Fe2CoNi in No. 160, (11-20)-oriented surface, 6.2-Å-thick slab / r2SCAN+rVV10 / maximum local spin moment 3.207 μB
Al2B5N7 in No. 8 / optB88-vdW / theoretical width of the largest electronic gap close to E_F 2.058 eV / theoretical E_LUMO − E_HOMO 2.058 eV
In3Se4 in No. 12, (110)-oriented surface, 3.8-Å-thick slab / r²SCAN (remark: doubtful: a missing or small moment may come from starting with too little spin, or none) / DOS near E_F (about ±0.2 eV) 0.797 states/eV per atom
V2O5 in Cc, neutral He interstitial, 28-atom cell, V-rich / HSE06 (remark: doubtful: it includes the strain energy of another functional's geometry) / energy of formation 0.1 eV